{"formula": "3C-silicon carbide", "case": "gold replacing carbon, in the q = +3 charge state", "xc": "HSE06 (partly with r2SCAN force constants) + T-matrix", "remark": "not checked against measurements; the defect's scattering is probably a little low; a weak resonance can come from the cell's size; from a small supercell, whose images affect the defect strongly", "phonon-scattering resonance frequency f_res [THz]": 2.3}
{"formula": "gallium arsenide", "case": "gadolinium replacing gallium, neutral charge state", "xc": "HSE06 (partly with r2SCAN force constants) + T-matrix", "remark": "not checked against measurements; from a small supercell, whose images affect the defect strongly", "phonon-scattering resonance frequency f_res [THz]": 1.3}
{"formula": "aluminum nitride", "case": "phosphorus replacing aluminum, q = -2, with off-site relaxation of the phosphorus atom", "xc": "PBEsol (partly with r2SCAN force constants) + T-matrix", "remark": "not checked against measurements; the defect's scattering is probably a little low; a weak resonance can come from the cell's size", "phonon-scattering resonance frequency f_res [THz]": 2.7}
{"formula": "diamond cubic Si", "sg": "Fd-3m", "case": "Rh on Si's site, charge +1", "xc": "r2SCAN + T-matrix", "remark": "not checked against measurements", "phonon-scattering resonance frequency f_res [THz]": 2.7}
{"formula": "zinc-blende InP", "sg": "F-43m", "case": "La on In's site, neutral", "xc": "r2SCAN + T-matrix", "remark": "not checked against measurements", "phonon-scattering resonance frequency f_res [THz]": 1.2}
{"formula": "ZnInGaO4", "sg": "R3m", "case": "B on Zn's site, ordered model, charge +1", "xc": "HSE06 (partly with r2SCAN force constants) + T-matrix", "remark": "not checked against measurements; the defect's scattering is probably a little low; a weak resonance can come from the cell's size; the real, disordered material conducts heat much less well", "phonon-scattering resonance frequency f_res [THz]": 2.2}
{"formula": "corundum (alumina)", "case": "gallium replacing aluminum, neutral charge state", "xc": "HSE06 (partly with r2SCAN force constants) + T-matrix", "remark": "not checked against measurements", "phonon-scattering resonance frequency f_res [THz]": 5.7}
{"formula": "magnesium oxide", "case": "silver replacing magnesium, in the q = -1 charge state", "xc": "PBEsol (partly with r2SCAN force constants) + T-matrix", "remark": "not checked against measurements; the defect's scattering is probably a little low; a weak resonance can come from the cell's size", "phonon-scattering resonance frequency f_res [THz]": 3.1}
{"formula": "cubic boron nitride", "sg": "F-43m", "case": "sodium replacing boron, in the q = -2 charge state", "xc": "r2SCAN + T-matrix", "remark": "not checked against measurements; the defect's scattering is probably a little low; a weak resonance can come from the cell's size", "phonon-scattering resonance frequency f_res [THz]": 7.7}
{"formula": "beta-silicon nitride", "sg": "P63/m", "case": "tin replacing silicon, relaxed off-site Sn, interstitial–vacancy-like configuration, defect charge -2", "xc": "PBEsol (partly with r2SCAN force constants) + T-matrix", "remark": "not checked against measurements; the defect's scattering is probably a little low; a weak resonance can come from the cell's size; this method makes the pure crystal's conductivity far too high", "phonon-scattering resonance frequency f_res [THz]": 3.0}
{"formula": "cubic carbon", "sg": "Fd-3m", "case": "copper in an interstitial position, in the q = +1 charge state", "xc": "PBEsol (partly with r2SCAN force constants) + T-matrix", "remark": "not checked against measurements; from a small supercell, whose images affect the defect strongly; rough, as a distortion around the defect is nearly unstable", "phonon-scattering resonance frequency f_res [THz]": 1.8}
{"formula": "germanium", "case": "substitutional lithium impurity, charge state -1, 2 unpaired electrons", "xc": "PBEsol (partly with r2SCAN force constants) + T-matrix", "remark": "not checked against measurements; leaves out scattering by the defect's spin or reorientation; rough, as its electronic state depends on the k-points; the host's gap nearly or wholly closes in this functional; rough, as an atom is too loosely held to be harmonic", "phonon-scattering resonance frequency f_res [THz]": 1.2}